First-principles data

amorphous HfO2 with 6.7 OH per nm², one impact of a neutral 25 eV Ar atom, incident along the normal, on a line that passes 1.81 Å from H 0.8 Å below the top and 1.95 Å from O 1.2 Å below the top, slab at 0 K, depths below the host's highest atom, negative above it / r²SCAN molecular dynamics (remark: one trajectory, not a mean; a learned potential made the glass) / instantaneous separation r between the projectile and its nearest neighbour at 1.2 fs 2.98 angstrom / instantaneous separation r between the projectile and its nearest neighbour at 7.1 fs 2.50 angstrom / instantaneous separation r between the projectile and its nearest neighbour at 13 fs 2.14 angstrom / instantaneous separation r between the projectile and its nearest neighbour at 19 fs 2.04 angstrom / instantaneous separation r between the projectile and its nearest neighbour at 25.1 fs 2.20 angstrom / instantaneous separation r between the projectile and its nearest neighbour at 31.2 fs 2.28 angstrom
the reaction AlCl3* + CuI* → AlCl3I* + Cu* on Al/Cu-terminated θ-CuAl2(101) / harmonic transition-state theory on rev-vdW-DF2 (remark: this method missed its lab check on barriers; only an estimate, as no saddle converged; further bonds break past the saddle) / log10 of the forward rate constant in s⁻¹ at 200 °C, per site at unit coverages 4.2 / log10 of the forward rate constant in s⁻¹ at 300 °C, per site at unit coverages 5.7 / log10 of the forward rate constant in s⁻¹ at 400 °C, per site at unit coverages 6.7 / log10 of the reverse rate constant in s⁻¹ at 300 °C, per site at unit coverages 11.0
BN (boron nitride) (space group F-43m, cubic), antisite N on the B sublattice, charge -1, spin 1/2, about Cs symmetry, nucleus: B with 4 N at 1.48 to 1.58 Å, 1.48 Å from the atom with the most spin, mean of 2 alike / hybrid DFT (HSE06) / ¹¹B quadrupolar coupling constant CQ -0.80 MHz / electric field gradient asymmetry parameter 0.23 / Voronoi spin population of the atom 0.002 electrons / s-orbital spin population in the atom's PAW sphere -0.003 electrons / atomic p spin population ρp (PAW sphere) -0.007 electrons
α-Al2O3(0001) bearing 5.1 terminal OH and 5.1 bridging OH per nm² (hydroxylated), reaction O-H* + InMe3 → O-InMe2* + CH4 (first ligand exchange), computational cell spanning 1.37 nm^2 / r²SCAN+rVV10 / ZPE(TS) − ZPE(adsorbed reactants) -0.10 eV / ZPE correction to the TS energy (relative to separated reactants) -0.03 eV / zero-point energy correction to the adsorption energy before reaction 0.07 eV / zero-point energy correction to the reaction energy (separated reactants to separated products) 0.05 eV
Mo (space group Im-3m), free-standing 1.78 nm thick (110) film, 8 atomic layers, 300 K, current along [1-1-1], by projection on atomic spheres / DFT (r2SCAN) / G_layer/G_total (ballistic, layer 5 from the top) 10.4 % / G_layer/G_total (ballistic, layer 6 from the top) 10.6 %
amorphous 2:1:1 indium-gallium-zinc oxide, In atom (with a share of the trapped electrons; neighbours O at 2.17, 2.20, 2.22, 2.24 and 2.32 Å; nearest metal In at 2.78 Å; 3.2 Å from the defect) at interstitial H (charge -1; as a hydroxyl; nearest metals In at 2.4 Å, Ga at 2.5 Å, In at 2.8 Å, In at 2.8 Å and In at 3.2 Å) / r²SCAN ΔSCF (remark: not checked against measurements; a learned potential made the glass; it may ionize in a larger cell; metals trap two of the electrons, and in HSE06 such forms are almost never as stable as charge +1; includes a lasting rearrangement of the glass; without the cell's charged background, about 0.2 eV higher per unit of positive charge) / In 3d chemical shift in binding energy, referenced to the average of all In sites in the defect-free film -0.76 eV
a-SiO2 at a surface coverage of 4.1 OH/nm², reaction O-SiMe2Cl* + H2O → O-SiMe2(OH)* + HCl (co-reactant's ligand exchange; following O-H* + SiMe2Cl2 → O-SiMe2Cl* + HCl; the grafted Si is bonded to one O of the surface), computational cell spanning 1.45 nm^2 / r²SCAN+rVV10 (remark: not checked against measurements; one patch of a glass that a learned potential made) / reactant adsorption energy (negative if bound) -0.52 eV / net energy change from isolated reactants to isolated products -0.13 eV / final-state energy with the by-product desorbed, referenced to the isolated reactants (best site found) -0.19 eV / pre-desorption reaction energy E_rxn (vs. separated reactants) -0.48 eV / ΔE for desorption of the volatile product 0.35 eV
precursor complex for gas-phase protolysis, NiCl2 + (CH3)3CNH2 → Ni((CH3)3CNH)Cl + HCl, triplet state / ωB97X-D3(BJ) / ΔS with respect to the free reactants at 298 K and 1 bar -138.8 J/(mol K) / Hirshfeld charge of the first reactant fragment -0.31 e / net spin population on the first reactant fragment 1.91
AlTi2N (space group P63/mmc, hexagonal), V_N–O complex, O adjacent to 6 Ti / DFT (r2SCAN) / smallest ħω of the three localized O modes in a rigid host lattice 52 meV / O vibrational energy ħω (middle of three modes, frozen host lattice) 59 meV / highest vibrational mode energy ħω of O (host atoms fixed) 59 meV
β-silicon nitride (space group P63/m, hexagonal), As-for-N substitution, 6h N site, q = -2, As off-site, no free-carrier scattering, 1×10²⁰ cm⁻³, 300 K, RTA / PBEsol (partly with r²SCAN force constants) + T-matrix and Boltzmann transport (remark: the same calculation in r2SCAN missed its lab check on dopants that give free carriers; the defect's scattering is probably a little low; may not be converged in the phonon mesh; this method makes the pure crystal's conductivity far too high) / frequency below which phonons carry 50% of the heat 2.5 THz / phonon mean free path (MFP) at which cumulative κ reaches 50% of the total 270 nm
aqueous conversion of [MoO3(C6H5O3)(H2O)]⁻ (distorted octahedral, singlet, ligand bound by 1 carbonyl O and 1 phenolic O) to [MoO3(C6H5O3)]⁻ (trigonal bipyramidal, singlet, ligand bound by 1 carbonyl O and 1 phenolic O), balanced by liquid water; ligand, in any protonation state: maltolate / ωB97M-V/SMD//B3LYP-D4 with no outer waters (remark: not checked against measurements) / ΔG⦵ at 25 °C -10.6 kJ/mol
4H-silicon carbide, Ru-for-Si substitution, hexagonal Si site, spin moment 0 μB in charge state 0 and 1 μB in charge state -1 / DD-r²SCAN (remark: such barriers missed their lab check, and real ones can be far lower) / classical electron capture barrier at charge 0 from the configuration coordinate diagram 0.11 eV / Marcus electron-capture barrier, q = 0 0.10 eV
anatase (titania), Co-for-Ti substitution, N↑ − N↓ equivalent to 4 μB at q = -1 and 3 μB at q = -2 / DFT (r2SCAN) (remark: a real capture probably passes through an excited state; the host also self-traps holes; such barriers missed their lab check, and real ones can be far lower) / Eb (Marcus), hole capture, q = -2 0.55 eV
reaction SiH4* → SiH3* + H* on Si-terminated C54-TiSi2(111) precovered with 3.9 (Cp) per nm², periodic surface cell of 1.82 square nanometres / harmonic transition-state theory on rev-vdW-DF2 (remark: this method missed its lab check on clean surfaces' barriers; the layer has a lower arrangement that the search missed; the saddle has no imaginary mode on a rigid slab; the barrier may be too low, as DFT didn't follow the whole path) / log₁₀ of the forward rate constant kf (s⁻¹) at 200 °C 2.9 / log₁₀ of the forward rate constant kf (s⁻¹) at 300 °C 4.1 / log₁₀ of the forward rate constant kf (s⁻¹) at 400 °C 4.9 / log10 of the reactive sticking coefficient at 300 °C, neglecting site blocking by the layer -7.7
Ga on Al's site near the interface of amorphous Al2O3 on amorphous In3GaZn2O8, 0.6 Å into the amorphous Al2O3 from interface 2, at a site bonded to 5 O, Fermi level at the VBM of amorphous In3GaZn2O8, against α-Ga and fcc Al / DFT (r2SCAN) (remark: one site in one model; not checked against measurements) / formation energy, charge state 0 2.90 eV
OH-terminated β-Ga2O3(010) with 5.8 terminal and 5.8 bridging hydroxyls per nm², C atom (in C2H6Al; bonded to 3 H and Al; C-Al 1.99 Å) of the adsorbed product of the step O-H* + AlMe3 → O-AlMe2* + CH4, areal coverage of 0.73 per square nanometer / PBEsol ΔSCF on r²SCAN+rVV10 geometries (remark: its lab check passed, but had no case like this; the product may have lower forms) / C 1s BE (vs. E_vac of the adsorbate-free surface, one-point calibration to experiment) 287.94 eV